Computed values

the gas-phase reaction Nb(SiMe3)F4 → NbF4 + SiMe3
functional: PBE0-D3(BJ)
Nb-L bond length in the reactant (L = leaving ligand, bound through Si): 2.654 Å
cumulative Wiberg-Mayer bond order of the leaving ligand to the remaining fragment: 0.82
relaxed force constant of the bond that breaks: 124 N/m
total Bader charge of the departing ligand in the reactant complex: 0.19 e
non-ZPE-corrected dissociation energy to fragments in their unrelaxed geometries: 228 kJ/mol